Calculated properties

With DFT-r2SCAN, we obtain for tetragonal Cs2AuSn in P-4 (NSP calculation) a calculated E_gap of 0.74 eV. Calculations on Fe9V3O16 in P2/m with r2SCAN+U yield a D_calc of 5.02 g/cm^3 and a formation energy ΔEcp relative to the most competing phases of 10 meV per atom. With r2SCAN+rVV10 with independent particles and HSE06's gap, at 589 nm, we obtain for BaSrP2Se6 in P21 (gap: HSE06, wavelength: 589, thickness: 500) a n at 589 nm (for ħω < direct Eg) of 2.59 and a birefringence at 589 nm (if below the direct band gap) of 0.120. With DFT-r2SCAN, we obtain for orthorhombic K2Fe3S4 in Ibam an enthalpy of formation of -0.94 eV/atom. With r2SCAN+rVV10, we obtain for rhombohedral TeSe2 in R-3m an enthalpy of formation of 0.01 eV/atom. With DFT-r2SCAN, we obtain for orthorhombic NiMnVO4 in Imma a D_calc of 5.11 g/cm^3 and an atomization energy per atom of 5.46 eV/atom. Calculations on monoclinic Cs2Os2O9 in Cm with DFT-r2SCAN yield an atomic volume of 20.1 A^3/atom. With rev-vdW-DF2, we obtain for tetragonal GeBrCl in P4mm an atomic volume of 30.0 A^3/atom. Calculations on triclinic P2O2F4 in P-1 with r2SCAN+D4 yield a D_calc of 2.32 g/cm^3 and a formation energy ΔEcp relative to the most competing phases of 41 meV per atom. Calculations on orthorhombic VI2Br in Cmcm with r2SCAN+rVV10 yield a net magnetization of 0.50 μ_B/atom. With r2SCAN+U, we obtain for monoclinic KV2O4 in P2_1/m an enthalpy of formation of -2.43 eV/atom. Calculations on hexagonal CaAlSi in P6_3/mmc with DFT-r2SCAN yield an elastic shear modulus of 42 GPa and a modulus of elasticity in tension of 102 GPa. Calculations on rhombohedral ordered W0.25Mo0.75SeI in R3m with DFT-HSE06 yield a calculated E_gap of 1.82 eV. With DFT-HSE06, we obtain for orthorhombic LuScS3 in Pnma a calculated E_gap of 2.70 eV. With r2SCAN+U, we obtain for monoclinic CaLa2VO6 in P2_1/c an atomic volume of 13.3 A^3/atom. Calculations on Rb2ZnSiTe4 in I-42m with DFT-r2SCAN yield an enthalpy of formation of -0.75 eV/atom.